First-principles data

PBEsol predicts that tetragonal ordered CdSe0.2Te0.8 (space group No. 82) has a CBM effective mass of 0.05 mₑ.
r2SCAN gives tetragonal WCoNi2 (space group No. 139) (remark: doubtful: the average over energy may be far from the value at the Fermi level itself, and can even change the other way) a mean density of states in a window of roughly ±0.2 eV centred on EF of 0.778 states/eV per atom.